Calculated properties

According to r²SCAN, substitutional lithium on the indium site (Li_{In}) in c-In2O3 (In site of C2 symmetry, charge state +1, 1 unpaired electrons) has a Li off-centering distance d_off of 0.42 Å.